1. cubic Pd2Sc2O7 (Fd-3m): r²SCAN zz component of the Sc electric-field-gradient tensor in its principal axis system -3.32 ×10²¹ V/m², electric field gradient asymmetry η at the scandium nucleus 0.00, absolute value of the nuclear quadrupole coupling constant of scandium 17.7 MHz, Sc NQR frequency ν_NQR (highest line) 3.78 MHz
2. orthorhombic Nb2Zn3Ga3 (Pmmm): r²SCAN zz component of the Nb electric-field-gradient tensor in its principal axis system -1.23 ×10²¹ V/m², electric field gradient asymmetry η at the niobium nucleus 0.69, absolute value of the nuclear quadrupole coupling constant of niobium 9.51 MHz, Nb NQR frequency ν_NQR (highest line) 1.52 MHz